Simulation summary

Q: What does OFR2 give for Pd3AuBi2Sb6 in R-3?
A: The density of states N(E) averaged over approximately EF ± 0.4 eV is 0.397 states/eV per atom.

Q: What does r2SCAN+D3(BJ)-ATM give for La2Pd6Sn in P-3m1?
A: The density of states N(E) averaged over approximately EF ± 0.2 eV is 0.569 states/eV per atom.

Q: What does r2SCAN+D4 give for Va_In[0] in InGaTe3 in P1 (30-site supercell, all Δμ = 0 relative to the elemental phases)?
A: The formation energy E_f is 2.0 eV.

Q: What does HSE06 give for the (11-20) surface plane of Ni6In2SnSb in P-6m2 (film thickness 6.2 Å)?
A: The E_vac − EF is 4.6 eV.

Task: estimate the r2SCAN result for the (100) surface plane of V2Pd5 in C2/c (film thickness 12.1 Å).
Answer: average nearest-neighbor distance 2.639 Å, slab thickness d between the centres of the outermost atoms 11.18 Å and shortest interatomic distance 2.606 Å

Q: What does rVV10 give for AsSe2 in C2/m?
A: The harmonic mean of the directional hole effective masses is 0.176 m₀.

Task: estimate the PBEsol result for Li2AgInCl6 in R3.
Answer: theoretical maximum bandgap in the neighbourhood of the Fermi energy 2.086 eV and theoretical gap between the highest occupied and lowest unoccupied levels 2.086 eV

Q: What does MGGAC give for the (110) surface of Ti4IrCu in P4/mmm (6.4 Å film)?
A: The E_vac − EF is 4.1 eV.

Q: What does rVV10 give for Mg5AgZn2 in Fmmm?
A: The density of states N(E) averaged over approximately EF ± 0.4 eV is 0.328 states/eV per atom.

Q: What does HSE06 give for P_Se[0] (site 3 of 3) in La8P3Se5 in R-3m (32-site supercell)?
A: The density of states N(E) averaged over approximately EF ± 0.4 eV is 0.331 states/eV per atom.

Q: What does WC give for Ni5AgIn9 in P31m?
A: The density of states N(E) averaged over approximately EF ± 0.4 eV is 0.311 states/eV per atom.

Task: estimate the r2SCAN+SOC result for a neutral Ti vacancy (site 2 of 2) in Ta5Ti3C8 in C222 (32-atom cell, from the pure elements) (remark: doubtful: it includes the strain energy of another functional's geometry).
Answer: formation energy E_f 5.9 eV